Calculated properties

r²SCAN+rVV10 gives CdZnTe2 (R3m) (at 300 K) a phonon thermal conductivity in the a direction inside one 100 nm grain of 3.2 W/(m K), a b-axis lattice thermal conductivity of a single 100 nm grain of 3.2 W/(m K) and a κ_L ∥ c (within one 100 nm grain) of 2.5 W/(m K).
HSE06+SOC gives holes in Ba8Bi4OF2 (I4/mmm) a 900 K Seebeck coefficient when doped to 1e+18 carriers per cubic centimeter of 122 μV/K, a 900 K Seebeck coefficient when doped to 1e+19 carriers per cubic centimeter of 241 μV/K and a 900 K Seebeck coefficient when doped to 1e+20 carriers per cubic centimeter of 125 μV/K.